Computed values

[optB88-vdW//rev-vdW-DF2] atomic O on F-precovered Rh(111) (11.9 F/nm²), surface cell area 1.01 nm² (remark: the same calculation in rev-vdW-DF2 missed its lab check on clean surfaces): formation energy (against H2O(g) and H2(g)) = 1.10 eV, change in adsorption energy from the clean surface (positive if weaker) = 0.94 eV